Q: What does r2SCAN meta-GGA give for MgCo₃Zn₂ [P4/mmm]?
A: The V/N is 13.1 Å³/atom.

Task: estimate the r2SCAN meta-GGA result for the (101) surface plane of Mo₃N₂₀ [I4₁/amd].
Answer: vacuum work function 4.12 eV

Q: What does the RPA on a second structure type (on r2SCAN's orbitals) give for LiGaO₂ [I4̄2d] (type: NaFeO2)?
A: The RPA relative energy of the α-NaFeO₂-type phase is 34 meV atom⁻¹ and the unsigned energy difference vs. the polymorph isostructural with α-NaFeO₂ (RPA) is 34 meV atom⁻¹.

Q: What does r2SCAN+rVV10 give for BiGaO₂(CO₃) [P1̄]?
A: The heat of formation is -1.67 eV per atom.

Task: estimate the r2SCAN+U result for MnMoF5 [P1].
Answer: V/N 14.7 Å³/atom

Task: estimate the r2SCAN meta-GGA result for Ag₂SiO₃ [Aem2].
Answer: r2SCAN electronic dielectric constant 3.97

Task: estimate the r2SCAN+rVV10 result for La₂MgPtSe₅ [Pnma].
Answer: V/N 23.5 Å³/atom

Task: estimate the r2SCAN meta-GGA result for Ni₃Pd₁₃Te₂ [C2/m].
Answer: bulk elastic modulus 154 GPa